Simulation summary

compound & symmetry & method & remark & theoretical absorption onset relative to the band gap [eV] & direct absorption onset at α = 10 μm⁻¹ [eV] & optical absorption coefficient for vertical transitions at a wavelength of 589 nm [per μm] & limiting efficiency of a 0.5-micrometre-thick solar cell based on the direct absorption spectrum [%] \\
\hline
Nb$_{2}$Tl$_{5}$S$_{4}$Cl$_{9}$ & Immm, no. 71 & r²SCAN+rVV10 shifted to the HSE06 gap & - & 0.57 & 3.32 & 0.00 & 4.0 \\
FrAgCu2Se2 & C2/m & r²SCAN+rVV10 shifted to the HSE06 gap & - & 0.03 & 3.00 & 0.00 & 9.4 \\
ZnPuPO & R$\bar{3}$m, no. 166 & r²SCAN shifted to the HSE06 gap & - & 0.03 & 1.61 & 11 & 30.2 \\
AgPdC$_{2}$O$_{6}$ & P$\bar{1}$, no. 2 & r²SCAN shifted to the HSE06 gap & - & 0.09 & 2.09 & 11 & 23.2 \\
IrTeI & P2$_{1}$/m, no. 11 & r²SCAN+rVV10 shifted to the HSE06 gap & - & 0.21 & 1.76 & 24 & 26.0 \\
V$_{2}$Sm$_{5}$O$_{12}$ & C2/m, no. 12 & r²SCAN+U shifted to the HSE06 gap & 4f levels left out & 0.15 & 1.73 & 0.00 & 13.0 \\
ZrSc$_{3}$Rb$_{3}$Se$_{8}$ & R$\bar{3}$m, no. 166 & r²SCAN+rVV10 shifted to the HSE06 gap & - & 0.21 & 2.75 & 1.4 & 18.9 \\
monoclinic Ca₄AsBr₅ & C2/m & r²SCAN+rVV10 shifted to the HSE06 gap & - & 0.04 & 3.70 & 0.00 & 8.3 \\
CrLiRb$_{2}$O$_{4}$ & Fddd, no. 70 & r²SCAN+U shifted to the HSE06 gap & - & 0.03 & 4.42 & 0.00 & 3.5 \\
P & P$\bar{3}$m1, no. 164 & r²SCAN+rVV10 shifted to the HSE06 gap & - & 1.65 & 2.80 & 0.00 & 2.8 \\
C16H14Br2CuN2O4 & C2/c & r²SCAN+rVV10 shifted to the HSE06 gap & - & 0.17 & 3.57 & 0.00 & 2.9 \\
BiLiO$_{2}$ & P4/nmm, no. 129 & r²SCAN+rVV10 shifted to the HSE06 gap & - & 0.01 & 1.78 & 14 & 29.1 \\
Rb$_{2}$Se & Pnma, no. 62 & r²SCAN+rVV10 shifted to the HSE06 gap & - & 0.18 & 3.82 & 0.00 & 5.4 \\
PaKRb$_{2}$Se$_{4}$ & P2/m, no. 10 & r²SCAN+rVV10 shifted to the HSE06 gap & - & 0.39 & 3.21 & 0.00 & 8.6 \\
InAuSe$_{2}$ & I$\bar{4}$2m, no. 121 & r²SCAN+rVV10 shifted to the HSE06 gap & - & 0.44 & 3.13 & 0.00 & 6.2 \\
pyrargyrite Ag$_{3}$SbS$_{3}$ & - & r²SCAN+rVV10 shifted to the HSE06 gap & - & 0.94 & 2.66 & 0.00 & 9.2 \\
Pd$_{3}$ZnNa$_{4}$O$_{8}$ & C2/m, no. 12 & r²SCAN shifted to the HSE06 gap & - & 0.52 & 2.75 & 0.00 & 14.0 \\
NbBa$_{3}$As$_{3}$O & Pnma, no. 62 & r²SCAN+rVV10 shifted to the HSE06 gap & - & 0.18 & 1.99 & 18 & 24.9 \\
KCu$_{3}$O$_{10}$As$_{2}$ & C2/m, no. 12 & r²SCAN shifted to the HSE06 gap & - & 0.58 & 2.86 & 0.00 & 10.8 \\
CaRb$_{3}$F$_{6}$ & P$\bar{1}$, no. 2 & r²SCAN shifted to the HSE06 gap & - & 0.13 & 2.68 & 0.00 & 9.3 \\
OsTl$_{2}$Cl$_{6}$ & C2/m, no. 12 & r²SCAN+rVV10 shifted to the HSE06 gap & - & 0.11 & 1.53 & 2.0 & 21.1 \\
TiIn$_{2}$CsCl$_{6}$ & C2/m, no. 12 & r²SCAN+U+rVV10 shifted to the HSE06 gap & - & 0.82 & 4.67 & 0.00 & 2.4 \\
ScPSe$_{3}$S & P$\bar{1}$, no. 2 & r²SCAN+rVV10 shifted to the HSE06 gap & - & 0.13 & 2.88 & 0.52 & 18.0 \\
BaSn2Te3 & Pmc21 & r²SCAN+rVV10 shifted to the HSE06 gap & - & 0.37 & 1.62 & 22 & 22.9 \\